Computed values

formula	symmetry	system	functional	result
MgVGe	P4/nmm	-	hybrid DFT (HSE06)	mean density of states in a window of roughly ±0.2 eV centred on EF 0.422 states/eV per atom
TiRh₂Al₃	P4/mmm	-	SOGGA	mean density of states in a window of roughly ±0.2 eV centred on EF 0.418 states/eV per atom
hexagonal terbium(III) oxide	-	-	TASK	mean density of states in a window of roughly ±0.2 eV centred on EF 1.898 states/eV per atom; near-EF spin polarization -100 %; largest atomic spin magnetic moment 5.816 Bohr magnetons
AlB2-type yttrium diboride (10-11) surface	P6/mmm	6.8 Å film	r²SCAN+D3(BJ)	mean density of states in a window of roughly ±0.2 eV centred on EF 0.389 states/eV per atom
CaSc₄Ga₅ (110) surface	P4/mmm	9.5 Å film	r²SCAN+D3(BJ)	mean density of states in a window of roughly ±0.2 eV centred on EF 0.543 states/eV per atom
Cu6Zn5Ge	P2/m	(001) surface, 19.1 Å film	vdW-DF3-opt1	mean density of states in a window of roughly ±0.2 eV centred on EF 0.290 states/eV per atom
Y₃NbRu₄ (110) surface	P4/mmm	9.3 Å film	DFT (r2SCAN)	mean density of states in a window of roughly ±0.2 eV centred on EF 0.778 states/eV per atom
Zr₃Pt₃ZnAl₂	-	(010) thin film, about 12 Å thick ({10-10} on the underlying hexagonal axes)	HISS+SOC	mean density of states in a window of roughly ±0.2 eV centred on EF 0.421 states/eV per atom